We ran DFT-r2SCAN on HfNaS2 (space group P6_3/mmc) and found that its magnetic moment is 0.00 μ_B/atom.
We ran DFT-r2SCAN on CuMoNbO6 (space group P2_1) and found that its magnetic moment is 0.00 μ_B/atom.
When AsN26Sb3 (space group P-1) is calculated with r2SCAN+rVV10, the magnetic moment is 0.00 μ_B/atom.
We ran DFT-r2SCAN on O28Ta4TcY11 (space group P1) (remark: the magnetic order is undecided) and found that its magnetic moment is 0.09 μ_B/atom.
We ran r2SCAN+U+rVV10 on CuO16S2Sb6 (space group P-1) (remark: the magnetic order is undecided) and found that its magnetic moment is 0.04 μ_B/atom.
We ran DFT-r2SCAN on samarium stannate (Sm2Sn2O7) (space group Fd-3m) (remark: 4f moments left out) and found that its magnetic moment is 0.00 μ_B/atom.
We ran DFT-r2SCAN on Al2HfMgN4 (space group R-3m) and found that its magnetic moment is 0.00 μ_B/atom.
We ran DFT-r2SCAN on B4F2Ti3 (space group P-3m1) and found that its magnetic moment is 0.00 μ_B/atom.
When F12H12KN3Sn4 (space group P1) is calculated with HSEsol, the magnetic moment is 0.00 μ_B/atom.
We ran r2SCAN0 on Ca2O8Zr3 (space group C2/m) and found that its magnetic moment is 0.00 μ_B/atom.
We ran r2SCAN+rVV10 on Cs2F10K2Ni3 (space group I4/mmm) and found that its magnetic moment is 0.00 μ_B/atom.
When Mo2O11V2 (space group C2/m) is calculated with DFT-r2SCAN, the magnetic moment is 0.00 μ_B/atom.
We ran DFT-HSE06 on As2InO6 (space group P6_3) and found that its magnetic moment is 0.00 μ_B/atom.
When C6Hf5Ti (space group P4/mmm) is calculated with DFT-r2SCAN, the magnetic moment is 0.00 μ_B/atom.
When CsCuHfTe3 (space group Cmcm) is calculated with DFT-r2SCAN, the magnetic moment is 0.00 μ_B/atom.
We ran DFT-r2SCAN on La2N4ScZr (space group Pmma) and found that its magnetic moment is 0.00 μ_B/atom.
When AgN2Re (space group P-6m2) is calculated with DFT-r2SCAN, the magnetic moment is 0.00 μ_B/atom.
We ran r2SCAN+rVV10 on Cs3Sc2Te4 (space group P-3m1) and found that its magnetic moment is 0.00 μ_B/atom.
When Al7As7Ga6MoSb7 (space group R3) is calculated with r2SCAN+rVV10 (remark: the magnetic order is undecided), the magnetic moment is 0.11 μ_B/atom.
We ran r2SCAN+rVV10 on Sb2TbY (space group P4/mmm) (remark: 4f moments left out) and found that its magnetic moment is 0.00 μ_B/atom.
We ran HSE06+D3 on BiO4Sc (space group P2/c) and found that its magnetic moment is 0.00 μ_B/atom.
We ran DFT-r2SCAN on AlLi5Te4 (space group P2_1/m) and found that its magnetic moment is 0.00 μ_B/atom.
When CaN4Y4 (space group P2/m) is calculated with DFT-r2SCAN (remark: the magnetic order is undecided), the magnetic moment is 0.06 μ_B/atom.
When AlNbO3 (space group Cm) is calculated with DFT-r2SCAN, the magnetic moment is 0.00 μ_B/atom.
We ran r2SCAN+rVV10 on Hg7SnAs4I6 (space group P213) and found that its magnetic moment is 0.00 μ_B/atom.
When FrMgSb (space group P63/mmc) is calculated with DFT-r2SCAN, the magnetic moment is 0.00 μ_B/atom.
When NaTb2Mg2Zr4B10 (space group P-3m1) is calculated with r2SCAN+rVV10 (remark: 4f moments left out), the magnetic moment is 0.00 μ_B/atom.
We ran HSE06+D3 on ordered Ga0.25Al0.75Te (space group R-3m) and found that its magnetic moment is 0.00 μ_B/atom.
When BaGeRu (space group P4/nmm) is calculated with r2SCAN+rVV10, the magnetic moment is 0.00 μ_B/atom.
We ran DFT-r2SCAN on rhodium (Rh) (space group Cm) and found that its magnetic moment is 0.00 μ_B/atom.
When C9KMo2Ta7 (space group P4/mmm) is calculated with DFT-r2SCAN, the magnetic moment is 0.00 μ_B/atom.
When Cd3Hf5O13 (space group R-3) is calculated with DFT-r2SCAN, the magnetic moment is 0.00 μ_B/atom.